TiCuGe2 (space group P4/nmm) by r²SCAN -> occupation n_3d per Ti atom 3.0, band center ε_3d − E$_{F}$ of occupied Ti states -1.75 eV, occupation n_3d per Cu atom 9.7, band center ε_3d − E$_{F}$ of occupied Cu states -3.41 eV, occupation n_4s per Ge atom 1.4, band center ε_4s − E$_{F}$ of occupied Ge states -8.77 eV